{"compound": "InGaZnO4 in a low-density amorphous state at 5.24 g/cm³", "system": "O atom (bonded to 1 In, 1 Ga and 1 Zn; 2.76 Å from the defect) at an O vacancy holding two H (charge 0; as two H on metals; the missing O was bonded to 2 Ga and 1 Zn; nearest metals Ga at 1.7 Å, Ga at 1.9 Å, Zn at 3.4 Å, In at 3.9 Å and Ga at 4.1 Å)", "method": "DFT-r2SCAN", "remark": "such values missed their lab check; a learned potential made the glass", "quadrupole coupling C_Q of ¹⁷O [MHz]": 5.63, "field-gradient asymmetry η": 0.44}